First-principles data

DD-PBE0 on HSE06 geometries gives Co at the Sn position in rutile SnO2 in P42/mnm (charge +1, spin 1, about C2v symmetry, nucleus: Sn with 6 O at 2.06 to 2.09 Å, 3.15 Å from the atom with the most spin, mean of 2 alike) (remark: the ground state is unsure; the isotropic part lacks core polarization) an a_iso(¹¹⁹Sn) of 19.2 MHz and a ¹¹⁹Sn dipolar hyperfine coupling T (A∥ = a_iso + 2T) of -0.40 MHz.